First-principles data

Calculations on C2N2S (Pmn21) with r2SCAN+D4 yield a mass per unit volume of 1.41 g/cm³.

With r²SCAN, we obtain for SrCaCo2O5 (Pmmm) a mass per unit volume of 5.05 g/cm³ and an energy of cohesion of 5.16 eV per atom.

With PBE, we obtain for Ir2Pt6B (I4/mmm) a mass per unit volume of 19.68 g/cm³, a decomposition energy (negative if stable) of 139 meV/atom, an energy of cohesion of 5.96 eV per atom and a density of states at the Fermi level of 1.47 per eV per atom.

Calculations on pyrochlore Y2Ti2O7 (Fd-3m) with r²SCAN yield a mass per unit volume of 4.98 g/cm³, a decomposition energy (negative if stable) of 9 meV/atom and an energy of cohesion of 7.05 eV per atom. Experimentally, it has a density of 5.03 g/cm³ (pyrochlore, directly measured density).

With r2SCAN+rVV10, we obtain for orthorhombic NbCuTl₂Se₄ (Fddd) a mass per unit volume of 6.61 g/cm³ and an energy of cohesion of 3.92 eV per atom.

With r²SCAN, we obtain for NbNiGa (Cmcm) a mass per unit volume of 8.80 g/cm³, an energy of cohesion of 5.06 eV per atom and a density of states at the Fermi level of 0.64 per eV per atom.

Calculations on trigonal CrLiS₂ (P3̄m1) with PBEsol yield a mass per unit volume of 3.44 g/cm³. Experimentally, CrLiS2 (P-3m1) has a density of 3.26 g/cm³ (ordered NiAs type, X-ray density, X-ray diffraction).

With r2SCAN+U, we obtain for Cr2RhO4 (Fd-3m) a mass per unit volume of 5.80 g/cm³ and a decomposition energy (negative if stable) of 185 meV/atom.

With r²SCAN, we obtain for rhombohedral Ni₂Co₁₅La₂ (R3̄m) a mass per unit volume of 8.48 g/cm³, a decomposition energy (negative if stable) of 52 meV/atom, an energy of cohesion of 4.64 eV per atom and a density of states at the Fermi level of 0.87 per eV per atom.

Calculations on trigonal AlBe₄Cr (P3m1) with PBEsol yield a mass per unit volume of 3.38 g/cm³ and a density of states at the Fermi level of 0.38 per eV per atom.

Calculations on tetragonal CrNaF₄ (P4̄2₁m) with r²SCAN yield a mass per unit volume of 3.40 g/cm³, a decomposition energy (negative if stable) of 7 meV/atom and an energy of cohesion of 4.44 eV per atom.

Calculations on tetragonal MnAgCs₂Cl₆ (I4/mmm) with r2SCAN+U yield a mass per unit volume of 3.94 g/cm³, a decomposition energy (negative if stable) of 3 meV/atom and a density of states at the Fermi level of 0.12 per eV per atom.